{"compound": "tetragonal Pt₂YLa₂", "space_group": "P4/mbm, no. 127", "method": "DFT-PBE", "magnetic moment [μB per atom]": 0.00}
{"compound": "tetragonal Ni₂LaP₂", "space_group": "I4/mmm, no. 139", "method": "DFT-PBE", "magnetic moment [μB per atom]": 0.00}
{"compound": "K2PbI4", "space_group": "I4/mmm", "method": "DFT-r2SCAN", "magnetic moment [μB per atom]": 0.00}
{"compound": "orthorhombic Al₂CsI₇", "space_group": "Fdd2, no. 43", "method": "DFT-PBE", "magnetic moment [μB per atom]": 0.00}
{"compound": "trigonal OsTc₂C", "space_group": "P3̄m1, no. 164", "method": "DFT-r2SCAN", "magnetic moment [μB per atom]": 0.00}
{"compound": "cubic FeMgK₂H₆", "space_group": "Fm3̄m, no. 225", "method": "DFT-r2SCAN", "magnetic moment [μB per atom]": 0.00}
{"compound": "NaFe2GeN", "space_group": "Cmcm", "method": "DFT-r2SCAN", "magnetic moment [μB per atom]": 0.00}
{"compound": "rhombohedral Be₂BO₂N", "space_group": "R3m, no. 160", "method": "DFT-PBE", "magnetic moment [μB per atom]": 0.00}
{"compound": "CaAuP", "space_group": "P63/mmc", "method": "DFT-r2SCAN", "magnetic moment [μB per atom]": 0.00}
{"compound": "WMoO6", "space_group": "P-1", "method": "r2SCAN+U", "magnetic moment [μB per atom]": 0.00}
{"compound": "tetragonal SnFe₂Ti₂", "space_group": "P4/mbm, no. 127", "method": "DFT-r2SCAN", "magnetic moment [μB per atom]": 0.66}
{"compound": "orthorhombic SbNS₂Cl₆", "space_group": "Immm, no. 71", "method": "r2SCAN+rVV10", "magnetic moment [μB per atom]": 0.00}
{"compound": "Sr2HgSn", "space_group": "Fm-3m", "method": "DFT-PBE", "magnetic moment [μB per atom]": 0.00}
{"compound": "hexagonal BiAgSr", "space_group": "P6₃mc, no. 186", "method": "DFT-r2SCAN", "magnetic moment [μB per atom]": 0.00}
{"compound": "triclinic CoMnC₃N₃", "space_group": "P1̄, no. 2", "method": "DFT-r2SCAN", "magnetic moment [μB per atom]": 0.13}
{"compound": "Rb2SnO2F2", "space_group": "I4/mmm", "method": "DFT-r2SCAN", "magnetic moment [μB per atom]": 0.00}
{"compound": "GdRu6SnC2", "space_group": "Fm-3m", "method": "DFT-r2SCAN", "magnetic moment [μB per atom]": 0.70}
{"compound": "monoclinic Mg(NO₃)₂·2H₂O", "space_group": "P2₁/c, no. 14", "method": "r2SCAN+rVV10", "magnetic moment [μB per atom]": 0.00}
{"compound": "cubic Be₂Rb₂O₃", "space_group": "I2₁3, no. 199", "method": "DFT-HSE06", "magnetic moment [μB per atom]": 0.00}
{"compound": "rhombohedral Ir₂Ru₃Mg₂Si₃", "space_group": "R3̄m, no. 166", "method": "DFT-r2SCAN", "magnetic moment [μB per atom]": 0.00}
{"compound": "Ta4PtSi", "space_group": "P4/mcc", "method": "DFT-PBE", "magnetic moment [μB per atom]": 0.00}
{"compound": "tetragonal Ni₂TaLiSb₂", "space_group": "I4̄2d, no. 122", "method": "DFT-r2SCAN", "magnetic moment [μB per atom]": 0.00}
{"compound": "orthorhombic lithium iron(III) oxide (LiFeO₂)", "space_group": "Immm, no. 71", "method": "r2SCAN+U", "magnetic moment [μB per atom]": 0.00}
{"compound": "monoclinic LiSbS₂", "space_group": "C2/c, no. 15", "method": "DFT-HSE06", "magnetic moment [μB per atom]": 0.00}